At the r2SCAN+rVV10 level, C7H17EuO11 (P-1) shows an elastic stiffness C44 of 13.0 GPa, an elastic stiffness C55 of 15.7 GPa, an elastic stiffness C66 of 22.8 GPa, an elastic stiffness C14 of 0.6 GPa, an elastic stiffness C15 of 0.8 GPa and an elastic stiffness C16 of -2.4 GPa.
According to r2SCAN+U+rVV10, MnK3Cl6 (P21/c, no. 14) has a computed bandgap energy of 0.70 eV.
According to r2SCAN, CrTaP4 (Cm, no. 8) has a density of states at the Fermi level with spin-orbit coupling of 0.25 per eV per atom and a spin-orbit-corrected cohesive energy E_coh of 4.57 eV/atom.
According to r2SCAN, Zn5AgZr4 (P4/mmm, no. 123) has a mean atomic volume of 17.8 Å^3/atom.
According to r2SCAN, AlCrV4 (C2/m, no. 12) has a formation energy of -0.08 eV/atom.
According to r2SCAN, Be2Si2AsP3 (C2, no. 5) has a r2SCAN band gap without spin-orbit coupling of 1.29 eV.
According to HSE06, Np2TlK3Se6 (C2/m, no. 12) has a computed minimum direct band gap of 1.33 eV.
At the HSE06 level, Zr4InS8 (F-43m, no. 216) shows a largest absolute integrated magnetization in any Zr atomic sphere of 0.22 μ_B.
According to r2SCAN, the Mössbauer hyperfine parameters of 99Ru in Ru5TaSc2Si2 (P4/mbm, no. 127) has an average isomer shift relative to Ru metal of -0.24 mm/s.
At the r2SCAN+rVV10 level, C11H12AgBrN2 (P-1) shows a minimum C–H interatomic distance of 1.08 Å, a minimum C–N interatomic distance of 1.35 Å, a NN C–C separation of 1.36 Å, a minimum Ag–C interatomic distance of 2.08 Å and a minimum Ag–Br interatomic distance of 2.47 Å.
According to r2SCAN, AuPdFe (I4mm, no. 107) has a reflectivity for light of wavelength 450 nm of 55 %, a reflectivity for light of wavelength 550 nm of 59 %, a reflectivity for light of wavelength 633 nm of 60 % and a reflectivity for light of wavelength 650 nm of 61 %.
At the r2SCAN level, ReSrO4Cl (C2/m, no. 12) shows a computed bandgap energy of 2.63 eV.